Computed values

According to scalar-relativistic r²SCAN, an isolated pair of neutral S and Ir atoms (lowest electronic state found, relative to the separate atoms) (remark: not checked against measurements) has an interaction energy ΔE_int at 0.7 Å of 556.5 eV, an interaction energy ΔE_int at 0.8 Å of 337.1 eV and an interaction energy ΔE_int at 0.9 Å of 204.7 eV.
At the r²SCAN+rVV10 level, the band of the S-H stretch of SH bonded to Ge (4 modes per cell) on germanium (100)-(2×1) surface with one SH group and one hydrogen atom per dimer and the groups lined up on one side of the row (cell area 1.3 nm²) shows an intensity-weighted ⟨ν̃_harm⟩ of 2587 cm^-1, a 0→1 transition wavenumber (Morse oscillator estimate) of 2469 cm^-1 and a harmonic vibrational frequency upon H-to-D isotopic substitution of 1858 cm^-1.
At the r²SCAN+rVV10 level, a surface O atom (bonded to 2 Zr, and to Si of the adsorbate; 0.1 Å above the adsorbate-free surface's top heavy atom) beside reacted SiMe3Cl (split into C3H9Si (on O) and Cl (on Zr)) on ZrO2(-111) (monoclinic, clean surface) (adsorbed at an areal density of 0.75/nm²) (remark: other products may be lower) shows a min. O-Zr bond distance of 2.17 angstrom, a longest O–Zr bond of 2.19 angstrom and an O–Si bond length to the adsorbate of 1.66 angstrom.
At the r²SCAN with HSE06 band edges level, the point defect Al_Si in tetragonal HfSiO4 (#141) (using elemental reference phases for the atomic chemical potentials) (remark: not checked against measurements) shows an E_form (EF at midgap) of 0.30 eV and a favored charge state for the Fermi level at the gap center of -1 e.